DFT results

- Ba2AlO3Br in P4/nmm: r2SCAN+D3(BJ) (remark: without LO-TO splitting) ω_max(Γ) 716 1/cm
- Ba2SrAs2 in P-3m1, -0.75% biaxial strain in the (0001) plane: M06 computed VBM–CBM gap 1.69 eV
- CdZn4Se2Te3 in R3m, uniaxially strained by +2% along [1-100]: HISS+SOC mean atomic volume 27.5 A^3/atom
- Pb2ZnSnTe4 in R-3m: OFR2 computed VBM–CBM gap 0.00 eV
- CrZrCN in R3m: PET-OMat-S (machine-learned potential) (remark: not the ground state) isotropic shear modulus μ (Hill approximation) 134.2 GPa, Young's modulus (Voigt–Reuss–Hill average) 337.4 GPa, elastic stiffness c11 425.9 GPa, elastic stiffness c12 150.2 GPa, elastic stiffness c13 142.4 GPa, elastic stiffness c33 367.9 GPa
- SnGe5Se5Te in P3m1, external pressure of 0.5 GPa: DFT (PBEsol) (remark: without LO-TO splitting) ω_max(Γ) 192 1/cm
- Pb4SSe2Te in P2/m, +1.6% equibiaxial strain in (001): HSE06 hybrid DFT computed VBM–CBM gap 0.58 eV
- rhombohedral KNbO3 in R3m: r2SCAN meta-GGA lattice parameter along the a axis 5.680 Å, unit-cell parameter c 6.985 Å, ρ 4.595 g cm⁻³, average nearest-neighbor distance 2.066 Å, minimum distance from Nb to its nearest neighbors 1.892 Å, distance from niobium to the furthest atom in its first coordination sphere 2.143 Å; vs experimental value: KNbO3 (Amm2): density 4.64 g/cm³ (298 K)